First-principles data

With ωB97X-D3(BJ), we obtain for gaseous PCl (name: phosphorus monochloride) a P Hirshfeld charge of 0.07 e, a Cl Hirshfeld charge of -0.07 e, an integrated spin density on the P atom (Hirshfeld partitioning) of 1.73 and an integrated spin density on the Cl atom (Hirshfeld partitioning) of 0.27.
Calculations on gaseous P(OEt)3 (name: triethoxyphosphine) with ωB97X-D3(BJ) yield a P Hirshfeld charge of 0.28 e, a least positive Hirshfeld charge on one ethoxo ligand of -0.10 e and a most positive Hirshfeld charge on one ethoxo ligand of -0.09 e.
Calculations on gaseous PPhCl2⁺ (doublet, cation of: dichloro(phenyl)phosphine) with ωB97X-D3(BJ) yield a P Hirshfeld charge of 0.42 e, a Hirshfeld charge on the phenyl ligand of 0.34 e, a net charge on each Cl atom from Hirshfeld population analysis of 0.12 e, an integrated spin density on the P atom (Hirshfeld partitioning) of 0.52, a Hirshfeld spin population on the phenyl ligand of 0.23 and a Hirshfeld ρ_s per Cl atom of 0.13.
Calculations on gaseous PHBr2 (name: dibromophosphine) with ωB97X-D3(BJ) yield a P Hirshfeld charge of 0.15 e, a H Hirshfeld charge of 0.01 e and a net charge on each Br atom from Hirshfeld population analysis of -0.08 e.
Calculations on gaseous PHCl2⁻ (doublet, anion of: dichlorophosphine) with ωB97X-D3(BJ) yield a P Hirshfeld charge of -0.04 e, a H Hirshfeld charge of -0.03 e, a net charge on each Cl atom from Hirshfeld population analysis of -0.47 e, an integrated spin density on the P atom (Hirshfeld partitioning) of 0.83, an integrated spin density on the H atom (Hirshfeld partitioning) of 0.03 and a Hirshfeld ρ_s per Cl atom of 0.07.
With ωB97X-D3(BJ), we obtain for gaseous PHF⁺ (singlet, cation of: fluorohydridophosphorus) a P Hirshfeld charge of 0.89 e, a H Hirshfeld charge of 0.08 e and a F Hirshfeld charge of 0.03 e.
With ωB97X-D3(BJ), we obtain for gaseous PH2(CF3)⁺ (doublet, cation of: (trifluoromethyl)phosphine) a P Hirshfeld charge of 0.56 e, a net charge on each H atom from Hirshfeld population analysis of 0.12 e, a CF3 Hirshfeld charge of 0.20 e, an integrated spin density on the P atom (Hirshfeld partitioning) of 0.83, a Hirshfeld ρ_s per H atom of 0.04 and a sum of Hirshfeld atomic spin populations over the trifluoromethyl ligand of 0.10.